Q: What does r2SCAN meta-GGA give for MgCu$_{2}$SiTeSe$_{3}$ (0 0 1) in Cm?
A: The E$_{surf}$ is 0.3 J m⁻².

Q: What does r2SCAN meta-GGA give for Nd$_{2}$LiS$_{3}$ (0 1 0) in Immm?
A: The E$_{surf}$ is 0.6 J m⁻².

Q: What does r2SCAN meta-GGA give for ordered Hf$_{0.5}$Zr$_{1.5}$N (0 3 1) in Amm2?
A: The E$_{surf}$ is 2.1 J m⁻².

Task: estimate the r2SCAN meta-GGA result for LaRbSe$_{4}$ (1 1 0) in P4/nbm.
Answer: E$_{surf}$ 0.4 J m⁻²

Q: What does r2SCAN meta-GGA give for sodium erbium fluoride (1 1 2) in I4$_{1}$/amd?
A: The E$_{surf}$ is 0.5 J m⁻².

Task: estimate the r2SCAN meta-GGA result for AlCd$_{2}$CuS$_{4}$ (0 1 0) in Cm.
Answer: E$_{surf}$ 0.4 J m⁻²

Task: estimate the r2SCAN+rVV10 result for Hg$_{2}$PmTe (0 1 0) in Cmcm.
Answer: E$_{surf}$ 0.7 J m⁻²

Q: What does r2SCAN meta-GGA give for Ta$_{3}$HfSi$_{2}$ (1 0 0) in Fmm2?
A: The E$_{surf}$ is 2.6 J m⁻².

Q: What does r2SCAN meta-GGA give for PbZr$_{3}$N (0 1 0) in Cmcm?
A: The E$_{surf}$ is 1.4 J m⁻².

Q: What does r2SCAN meta-GGA give for Al$_{7}$Cu$_{2}$Y$_{3}$ (10$\bar{1}$0) in R$\bar{3}$m?
A: The E$_{surf}$ is 1.4 J m⁻².

Task: estimate the r2SCAN meta-GGA result for Y$_{2}$CaO$_{4}$ (0 0 1) in Pnma.
Answer: E$_{surf}$ 0.9 J m⁻²

Task: estimate the r2SCAN meta-GGA result for PtSmGe (2 1 0) in Pnma.
Answer: E$_{surf}$ 1.3 J m⁻²

Task: estimate the r2SCAN meta-GGA result for the (01-12) surface of AuScS2 in R-3m.
Answer: E$_{surf}$ 0.4 J m⁻²

Q: What does r2SCAN+U+rVV10 give for Cu$_{2}$Nd$_{4}$O$_{7}$ (2 0 1) in C2/m?
A: The E$_{surf}$ is 1.1 J m⁻².

Q: What does r2SCAN meta-GGA give for Bi$_{3}$SbO$_{7}$ (0 0 1) in Cmcm?
A: The E$_{surf}$ is 0.7 J m⁻².

Q: What does r2SCAN meta-GGA give for Ta$_{2}$Zr$_{2}$C$_{3}$ (10$\bar{1}$7) in R$\bar{3}$m?
A: The E$_{surf}$ is 2.0 J m⁻².

Q: What does r2SCAN meta-GGA give for the (111) surface of SrLaMnSbO6 in Pc?
A: The E$_{surf}$ is 0.9 J m⁻².

Q: What does r2SCAN meta-GGA give for BiNdSr$_{2}$O$_{6}$ (1 1 $\bar{1}$) in P2$_{1}$/c?
A: The E$_{surf}$ is 1.1 J m⁻².

Q: What does r2SCAN meta-GGA give for the (112) surface of TaMnPd6 in P4/mmm?
A: The E$_{surf}$ is 1.8 J m⁻².

Q: What does r2SCAN+rVV10 give for CdCu$_{2}$SiTe$_{2}$S$_{2}$ (0 0 1) in Fmm2 (remark: may be polar)?
A: The E$_{surf}$ is 0.8 J m⁻².

Q: What does r2SCAN meta-GGA give for Ti$_{4}$SiN$_{2}$ (1 3 0) in Cmcm?
A: The E$_{surf}$ is 1.7 J m⁻².

Task: estimate the r2SCAN+rVV10 result for HfTlTe$_{2}$ (10$\bar{1}$7) in R$\bar{3}$m (remark: perhaps lowered by a distortion).
Answer: E$_{surf}$ 0.3 J m⁻²

Task: estimate the r2SCAN+rVV10 result for In$_{7}$Te (3 3 1) in Fm$\bar{3}$m.
Answer: E$_{surf}$ 0.4 J m⁻²

Q: What does r2SCAN meta-GGA give for the (21-30) surface of AuPb in P63/mmc?
A: The E$_{surf}$ is 0.6 J m⁻².